Task: estimate the HSE06//r2SCAN+rVV10 result for the α-quartz SiO2(0001) surface bearing 9.7 F/nm², after uptake of 4.2 HF/nm² (1.44 nm² surface cell) (remark: a rebuilt layer, which a real surface needn't reach).
Answer: change in the vacuum level from the unmodified surface, with potentials aligned deep in the slab 0.06 eV

Q: What does RPBE//r2SCAN+rVV10 give for bare ZrO2(001) (monoclinic, rearranged, 0.9 O replaced per nm², 2 F added per O removed) (1.07 nm² surface cell) (remark: a rebuilt layer, which a real surface needn't reach)?
A: The change in the vacuum level from the unmodified surface, with potentials aligned deep in the slab is -0.06 eV.